DFT results

1. diamond-cubic Ge [Fd-3m], In on Ge's site next to a vacancy of Ge, at the measured lattice, charge 0, spin 1/2, about C2h symmetry, nucleus: Ge with 3 Ge at 2.46 to 2.50 Å and 1 In at 2.87 Å, with the most spin, mean of 2 alike: PBEsol on HSE06 geometries (remark: probably depends on the cell's size; sensitive to the k-mesh; rough, as it's sensitive to the k-mesh; the isotropic part lacks core polarization) isotropic component of the germanium-73 hyperfine tensor -41.1 MHz, anisotropic ⁷³Ge hyperfine coupling constant b (A∥ = a + 2b) -2.73 MHz